First-principles data

r2SCAN gives SnCuLa3Se7 (space group P63, No. 173) (-1.2% biaxial strain parallel to (0001)) a softest optical mode frequency at q = 0 (negative if unstable) of 35.45 cm⁻¹, a mean electronic dielectric constant ε_∞ of 7.942 and a zero-frequency electronic refractive index (directional average) of 2.818.